With r²SCAN, we obtain for Cr substituting for Nb in NbSi₂ (space group P6₂22) (rich limits from the elemental reference phases or the onset of spontaneous vacancy formation, neglecting secondary compound phases) (remark: not checked against measurements) a solution energy (Nb-rich, Cr from bulk Cr) of 1.58 eV and a solution energy (Si-rich, Cr from bulk Cr) of -0.02 eV.

With LAK on r²SCAN geometries, we obtain for an O atom (bonded to 3 Ga; 3.54 Å from the defect) at interstitial H (charge -1; as a hydroxyl; nearest metals Zn at 2.4 Å, Ga at 2.5 Å, Zn at 2.6 Å, Ga at 2.6 Å and In at 3.1 Å) in amorphous 1:4:1 indium-gallium-zinc oxide (remark: such values missed their lab check; a learned potential made the glass; metals trap two of the electrons, and in HSE06 such forms are almost never as stable as charge +1; includes a lasting rearrangement of the glass) a quadrupole coupling C_Q of ¹⁷O of 5.73 MHz.

Calculations on gaseous SiHCl2Br (name: bromodichlorosilane) with G0W0@ωB97X-D3(BJ)//ωB97X-D3(BJ) yield a binding energy of occupied level 1 (counted from the highest, with levels of like energy grouped) of 11.4 eV, a binding energy of occupied level 2 (counted from the highest, with levels of like energy grouped) of 12.3 eV, a binding energy of occupied level 3 (counted from the highest, with levels of like energy grouped) of 12.8 eV, a binding energy of occupied level 4 (counted from the highest, with levels of like energy grouped) of 14.4 eV, a binding energy of occupied level 5 (counted from the highest, with levels of like energy grouped) of 14.8 eV and a binding energy of occupied level 6 (counted from the highest, with levels of like energy grouped) of 14.9 eV.

Calculations on the product complex for the gas-phase protonolysis reaction Pt(NH₂)₂F₄ + NH₃ → Pt(NH₂)₃F₃ + HF (calculated as a singlet) with ωB97X-D3(BJ) (remark: spin-contaminated) yield a H-F distance (bond that the reaction forms) of 0.96 Å and a H-F Mayer bond order (bond that the reaction forms) of 0.86.

Calculations on a kink on the close-packed B-type step (triangular microfacet) on the (111) surface of Ir (space group Fm-3m) (calculated on vicinal (17 19 9) with 7.8 Å wide terraces and a kink–kink distance of 12.2 Å, no reconstruction) with GGA-PBEsol yield a lowering of the kink energy by relaxation of 78 meV and a number of missing neighbours per kink (within 3.25 Å, beyond the straight step's) of 1.

Calculations on wurtzite Zn₀.₆₇Mg₀.₃₃O doped with Si (2.08% of cation sites), charge-compensated by cation vacancies (2.08% of cation sites) (fully relaxed, single Zn₃₀Mg₁₆SiO₄₈ SQS) with r²SCAN+rVV10 yield a volume per cation site of 23.35 Å³, a c/a ratio of 1.589 and a mean internal parameter u of 0.3834.

Calculations on the band of the C-O stretch of CO bonded to Ru (the higher in wavenumber of 2 such; one mode per cell) at the reacting site after the step O-H* + RuCpEt(CO)2 → O-Ru(C5H5)(CO)2* + C2H6 on α-cristobalite SiO₂(101) with a single-silanol density of 4.9 nm⁻² (cell area 1.6 nm²) with GGA-PBEsol (remark: the product may have lower forms) yield a mean length of the stretching bonds of 1.155 Å.

Calculations on a C atom (in C6H5S; bonded to H and 2 C, and to Co of the surface; C-C 1.43 to 1.44 Å, C-surface Co 2.32 Å; one of 2 alike) of reacted PhSH (split into C6H5S (on Co) and H (on Co)) on clean Co(0001) surface (surface concentration Γ = 1.19 nm⁻²) with PBEsol ΔSCF on r²SCAN+rVV10 geometries (remark: not checked against measurements; other products may be lower) yield a core-level C 1s binding-energy shift (relative to C bonded to H and 2 C in gaseous PhSH, C-C 1.39 to 1.40 Å, after adding the adsorbate-free surface's work function) of -0.52 eV.

Calculations on the aqueous cleavage of the Si-C bond of SiF3-CH2Si(OH)3 (a cluster model of SiC or SiCO) by HF2⁻ (3 further explicit waters, etchant at 1 mol/L, associative path) with PBE0-D3(BJ)/SMD//B3LYP-D4 (remark: this method missed its lab check) yield a Gibbs energy of the product complex relative to the separated reactants (25 °C) of -120.0 kJ/mol.

With ωB97M-V//ωB97X-D3(BJ), we obtain for Rh(CH₂CHCH₂)(CO)₂ + CH₃C(O)OH → Rh(CH₃C(O)O)(CO)₂ + CH₃CHCH₂ (protonolysis, gas phase) a Eckart tunneling factor at the highest transition state (100 °C) of 6, a Eckart tunneling factor at the highest transition state (200 °C) of 2.8, a Eckart tunneling factor at the highest transition state (300 °C) of 2 and a Eckart tunneling factor at the highest transition state (400 °C) of 1.6.

With G0W0@ωB97X-D3(BJ)//ωB97X-D3(BJ), we obtain for gaseous SiBr2I2 (name: dibromodiiodosilane) a binding energy of occupied level 7 (counted from the highest, with levels of like energy grouped) of 13.4 eV, a binding energy of occupied level 8 (counted from the highest, with levels of like energy grouped) of 13.7 eV and a binding energy of occupied level 9 (counted from the highest, with levels of like energy grouped) of 16.9 eV.

Calculations on a single nickel atom on the (100) face of tantalum with GGA-PBEsol (remark: the same calculation in r2SCAN+rVV10 missed its lab check on barriers) yield a hopping diffusion barrier in the easiest direction of 1.321 eV and a barrier for exchange with a surface atom of 1.766 eV.

Calculations on a freestanding (101)-oriented HfO₂ thin film 8 cation layers thick, cut from the ferroelectric orthorhombic Pca2_1 phase (top and bottom surfaces each with 3 adsorbed HCl per 36 Å² cell, polar direction c) with one-shot HSE06 on r²SCAN+rVV10 orbitals and geometries (remark: not checked against measurements; the bare film is only metastable; it may have no barrier to the lower form; sensitive to the arrangement of H; only metastable) yield a change in ionisation energy from the bare film (from the bulk band edge, mean of both faces) of 2.07 eV.

Calculations on the gas-phase ion-pair formation e⁻ + SiH2(NMe2) → SiH2⁻ + NMe2⁺ (rearranged) + e⁻ with r²SCAN-D4//ωB97X-D3(BJ) (remark: not checked against measurements) yield a thermochemical threshold energy at 0 K of 7.71 eV.

Calculations on BiScO₃ with the perovskite structure (R3c phase, no external stress) with HSE06 on r²SCAN+rVV10 geometries (remark: not checked against measurements) yield a calculated band gap of 4.25 eV.

Calculations on AlAs (F-43m) with Sn on 3.12% of the Al sites (6.8×10²⁰ cm⁻³) (periodic array of neutral dopants, at the undoped r2SCAN lattice, no spin-orbit coupling) with TASK on r²SCAN geometries (remark: not checked against measurements; dopant states pin the Fermi level, so the carrier count is an estimate) yield a Fermi level above the conduction band edge of 0.101 eV.

With rev-vdW-DF2//r²SCAN+rVV10, we obtain for the ligand transfer F* + Sn(acac)2 → acac* + SnF(acac), which hands acac to the added Zr atom (originally bonded to 6 F) on β-ZrF₄(100) slab with one ZrF₄ unit added (1.54 nm² surface cell) (remark: not checked against measurements; crowded by its periodic images) an adsorption energy before reaction (negative if bound) of -1.57 eV.

Calculations on Ge substituting for Zn in ZnSe (minimum-energy configuration at every charge state) with HSE (remark: not checked against measurements) yield a transition level above valence band (+2/+1) of 1.11 eV, a pressure coefficient of the transition level's height above the valence band (+2/+1) of 0 meV/GPa and a pressure coefficient of the transition level's depth below the conduction band (+2/+1) of 72 meV/GPa.

Calculations on Si–O bond rupture in Si(OH)₃-OH on reaction with HF in aqueous medium (explicit solvation by 6 further H2O, 1 mol dm⁻³ etchant, by an associative mechanism) with r²SCAN-D4/SMD//B3LYP-D4 (remark: this method missed its lab check) yield a Gibbs energy barrier at 25 °C (largest rise from the reactants or any minimum reached first) of 49.5 kJ/mol and a log10 of the Eyring rate per bond in s⁻¹ (25 °C, 1 mol/L of etchant) of 4.1.

With HSE06-D3(BJ) on r²SCAN+rVV10 geometries, we obtain for a bilayer of GaSe-type GaInSe2 (Se-In-Ga-Se from the bottom) on SnSe2 midway between AbC AbbA and AbC BccB stacking (site order bottom to top, uppercase = anion, coherently strained layers) (remark: not checked against measurements; sensitive to the layer spacing, which this method didn't relax) an energy relative to AbC AbbA stacking of 28.87 meV per unit cell.

Calculations on the surface reaction Ti(CH₃)Cl₃* → Ti(CH₂)Cl₃* + H* on aluminum-terminated Al₃Ti(110) precovered with 5.7 C₂H₅/nm² (surface cell area 1.4 nm²) with optB88-vdW//rev-vdW-DF2 (remark: the same calculation in rev-vdW-DF2 missed its lab check on clean surfaces' barriers; an adsorbed state may be short-lived; the layer rearranges into a higher form than its reference, and a lower one may exist; a lower path may have been missed) yield an activation barrier from the adsorbed reactant of 2.16 eV.

With HSE06 (partly with r²SCAN force constants) + T-matrix and Boltzmann transport, we obtain for C substituting for N in InN (zero charge, 1 unpaired e⁻, directional avg.) (remark: the same calculation in r2SCAN missed its lab check; leaves out scattering by the defect's spin or reorientation; rough, as its electronic state depends on the k-points) a threshold defect concentration (lowering the lattice thermal conductivity at 300 K by 10%) of 3.4e+18 cm⁻³ and a threshold defect concentration (lowering the lattice thermal conductivity at 300 K by 50%) of 5e+19 cm⁻³.

With r²SCAN with HSE06 band edges, we obtain for the Mn interstitial in ordered Hf₀.₅Zr₀.₅O₂ (space group P-1) (atomically ordered alloy, each species in equilibrium with its pure elemental phase) (remark: a lower state may be missing; not checked against measurements) a formation energy with Fermi level in mid gap of 0.67 eV and a most stable charge with Fermi level in mid gap of 2 e.

Calculations on the recoil ejection of Mo from the surface of S-modified Mo(100) (5.1 S nm⁻² added to the bare surface) (Mo kicked along the outward surface normal with 7.681 eV, bonded by 9 Mo-Mo and 2 Mo-S bonds, 1.06 Å beneath the topmost atom, 0.79 nm² supercell, T = 0 K, single trajectory) with r²SCAN molecular dynamics yield a gain in potential energy (at 149.39 fs) of 6.43 eV, a gain in potential energy (at 196.1 fs) of 6.40 eV and a gain in potential energy (at 251.31 fs) of 6.57 eV.

With ωB97M-V//r²SCAN+rVV10, we obtain for the reaction Ge-H* + AlMe3 → Ge-Me* + AlHMe2 (ligand's swap with surface hydrogen) on Ge(100) (2×1) surface with two H per dimer, one on each dimer atom (1.28 nm² surface cell) (remark: not checked against measurements) an activation barrier (from the adsorbed state) of 1.25 eV, a transition-state energy (relative to the separated reactants) of 0.63 eV, a reverse barrier (from the adsorbed products) of 1.14 eV and an overall barrier (largest rise from any state to a later one, desorption included) of 1.25 eV.

Calculations on the complex formed by P on the In site and Mg substituting for In in InP (charge +1, Cs symmetry, local vibrational mode: the 11th highest of 12 found about its light atoms, in a phonon gap) with r²SCAN (remark: its lab check passed, but had no case like this; further local modes may be missing) yield an isotope shift of the harmonic wavenumber (²⁶Mg in place of ²⁴Mg at the defect's Mg) of -0.2 cm-1.

With GGA-PBEsol, we obtain for Rh (space group Fm-3m) (pure shear stress on the (110) plane in the [1-10] direction) (remark: the same calculation in r2SCAN missed its lab check; in r2SCAN an instability sets in before the peak) an ideal shear strength (first peak of the true stress) of 20.7 GPa.

Calculations on a Ga atom (bonded to 5 O; 3.49 Å from the defect) at interstitial H (charge +1; as a hydroxyl; nearest metals Ga at 2.5 Å, Ga at 2.5 Å, Ga at 2.7 Å, Ga at 2.9 Å and Ga at 3.1 Å) in amorphous Ga2O3 with r²SCAN (remark: not checked against measurements; a learned potential made the glass; without the cell's charged background, about 0.2 eV higher per unit of positive charge; with the core hole its sign may differ) yield an initial-state Ga 1s binding-energy shift (relative to its element's mean in the defect-free film) of -0.15 eV and an initial-state Ga 1s binding-energy shift (relative to the same atom without the defect) of 0.16 eV.

With harmonic transition-state theory on rev-vdW-DF2, we obtain for the reaction RuCp2* → Ru(Cp)* + (Cp)* on Ru(10-15) precovered with 8.9 CO per nm² (surface cell area 1.69 nm²) (remark: this method missed its lab check on clean surfaces' barriers; an adsorbate's ring lies on the surface, and has nearly left its metal; the saddle has no imaginary mode on a rigid slab; may be too fast, as any rise to the separated fragments isn't counted) a log10 of the forward rate constant in s⁻¹ (200 °C) of 0.2, a log10 of the forward rate constant in s⁻¹ (300 °C) of 2.3 and a log10 of the forward rate constant in s⁻¹ (400 °C) of 3.8.

With optB88-vdW//rev-vdW-DF2, we obtain for H loss from Si₃H₈* to give SiH₃SiHSiH₃* and H* on the Si-terminated (110) facet of Mo₃Si already carrying 7.4 Br adatoms per nm² (surface cell area 1.35 nm²) (remark: not checked against measurements; it may split as it lands; the layer rearranges into a higher form than its reference, and a lower one may exist) a reaction energy (each species adsorbed separately) of 0.91 eV.

Calculations on interstitial O diffusion in Ta₅N₆ (space group P6₃/mcm) with r²SCAN+rVV10 on rescaled r²SCAN geometries (remark: not checked against measurements; the real crystal is probably full of vacancies, unlike this ideal one; a lower path may have been missed) yield a migration barrier for diffusion in three dimensions (without zero-point energy) of 2.49 eV and a migration barrier for diffusion in three dimensions (with zero-point energy from r2SCAN) of 2.47 eV.

With r²SCAN+rVV10, we obtain for the band of the rock of CH3 bonded to C (mixed with the rock of CH2 bonded to C and N; one mode per cell) at the reacting site after the step Si-H* + Hf(NEtMe)4 → Si-Hf(NEtMe)3* + HNEtMe on Si0.5Ge0.5(100)-(2×1), with one H on each dimer atom (1.2 nm² cell) (remark: one random arrangement of the alloy; the product may have lower forms) a harmonic wavenumber of 794 cm-1 and a harmonic wavenumber with D in place of H of 587 cm-1.